Simulation summary

With HSE06 on r2SCAN geometries, we obtain for an O atom (bonded to 4 In; 3.36 Å from the defect) at interstitial H (charge -1; as H on metal; nearest metals Zn at 1.7 Å, In at 2.2 Å, In at 2.2 Å, Ga at 2.9 Å and In at 3.3 Å) in a-InGaZnO4 (low density, 4.75 g/cc) (remark: such values missed their lab check; a learned potential made the glass; usually not the lowest form at this charge; includes a lasting rearrangement of the glass) a ¹⁷O quadrupolar coupling constant C_Q of 3.96 MHz.